Calculated properties

Formula & Case & Method & Remark & Substitution energy of Ga for Zr (Ga referenced to gas-phase GaH3 minus 3/2 H2, Zr to solid Zr) [eV] \\
\hline
substitutional Ga at the Zr site 4.3 Å below the Si-terminated ZrSi2(021) surface & axes c < a < b & r²SCAN+rVV10 on rescaled rev-vdW-DF2 geometries & the same calculation in rev-vdW-DF2 missed its lab check on pure metals & 3.40 \\